Simulation summary

* gaseous CHF2Cl, name: chlorodifluoromethane: binary-encounter-Bethe (BEB) theory on G0W0 levels//ωB97X-D3(BJ) (remark: not checked against measurements) σ_ion (total, electron impact, 15 eV) 0.407 Å², σ_ion (total, electron impact, 20 eV) 1.61 Å², σ_ion (total, electron impact, 30 eV) 3.96 Å², σ_ion (total, electron impact, 50 eV) 6.34 Å², σ_ion (total, electron impact, 70 eV) 7.16 Å², σ_ion (total, electron impact, 100 eV) 7.35 Å²
* gaseous AlF3(thf), name: trifluoro(tetrahydrofuran)aluminium: binary-encounter-Bethe (BEB) theory on G0W0 levels//ωB97X-D3(BJ) (remark: not checked against measurements) σ_ion (total, electron impact, 15 eV) 0.494 Å², σ_ion (total, electron impact, 20 eV) 3.50 Å², σ_ion (total, electron impact, 30 eV) 9.02 Å², σ_ion (total, electron impact, 50 eV) 14.5 Å², σ_ion (total, electron impact, 70 eV) 16.4 Å², σ_ion (total, electron impact, 100 eV) 16.8 Å²
* gaseous O2, name: oxygen: binary-encounter-Bethe (BEB) theory on G0W0 levels//ωB97X-D3(BJ) (remark: not checked against measurements) σ_ion (total, electron impact, 15 eV) 0.104 Å², σ_ion (total, electron impact, 20 eV) 0.416 Å², σ_ion (total, electron impact, 30 eV) 1.28 Å², σ_ion (total, electron impact, 50 eV) 2.27 Å², σ_ion (total, electron impact, 70 eV) 2.68 Å², σ_ion (total, electron impact, 100 eV) 2.86 Å²
* gaseous C6F14, name: perfluorohexane: binary-encounter-Bethe (BEB) theory on G0W0 levels//ωB97X-D3(BJ) (remark: not checked against measurements) σ_ion (total, electron impact, 15 eV) 0.0988 Å², σ_ion (total, electron impact, 20 eV) 2.07 Å², σ_ion (total, electron impact, 30 eV) 9.03 Å², σ_ion (total, electron impact, 50 eV) 17.8 Å², σ_ion (total, electron impact, 70 eV) 21.8 Å², σ_ion (total, electron impact, 100 eV) 23.9 Å²
* gaseous FeF3, name: iron trifluoride: binary-encounter-Bethe (BEB) theory on G0W0 levels//ωB97X-D3(BJ) (remark: not checked against measurements) σ_ion (total, electron impact, 15 eV) 0.0423 Å², σ_ion (total, electron impact, 20 eV) 1.07 Å², σ_ion (total, electron impact, 30 eV) 3.07 Å², σ_ion (total, electron impact, 50 eV) 5.25 Å², σ_ion (total, electron impact, 70 eV) 6.21 Å², σ_ion (total, electron impact, 100 eV) 6.73 Å²
* gaseous OsF5, name: osmium pentafluoride: binary-encounter-Bethe (BEB) theory on G0W0 levels//ωB97X-D3(BJ) (remark: not checked against measurements) σ_ion (total, electron impact, 15 eV) 0.180 Å², σ_ion (total, electron impact, 20 eV) 1.54 Å², σ_ion (total, electron impact, 30 eV) 4.77 Å², σ_ion (total, electron impact, 50 eV) 8.23 Å², σ_ion (total, electron impact, 70 eV) 9.71 Å², σ_ion (total, electron impact, 100 eV) 10.4 Å²